DFT results

Calculations on HfNb3Fe8 (space group P3m1, no. 156) with r2SCAN yield a Hf local moment of -0.45 μB.
Calculations on C10H8N6 (space group P21/c) with r2SCAN+rVV10 yield a me*[010] of 1.4 m_0, an effective electron mass at 3° to the a direction of 6.2 m_0 and an effective mass of electrons at an angle of 3° to the normal of the ab plane of 33 m_0.
Calculations on Ca2Pd4AlGe3 (space group P-4m2, no. 115) with r2SCAN yield an average QTAIM atomic volume of Ca of 13.8 Å³, an average QTAIM atomic volume of Pd of 23.1 Å³, an average QTAIM atomic volume of Al of 9.4 Å³ and an average QTAIM atomic volume of Ge of 19.0 Å³.
With r2SCAN, we obtain for Y2ScAuC (space group P4/mmm, no. 123) an interband ε2 at 0.5 eV of 42, an interband ε2 at 0.75 eV of 18, an interband ε2 at 1 eV of 13, an interband ε2 at 1.25 eV of 14, an interband ε2 at 1.5 eV of 16 and an interband ε2 at 2 eV of 13.